Computed values

Task: estimate the ωB97X-D3(BJ) result for gaseous Ti(NCO)(NMe2)3 (name: tris(dimethylamido)(isocyanato)titanium).
Answer: smallest titanium–nitrogen internuclear separation (central atom to ligand) 1.867 angstrom, largest Ti–N separation between centre and ligand 1.970 angstrom, min ∠N-Ti-N 108 deg and largest ∠N–Ti–N 111 deg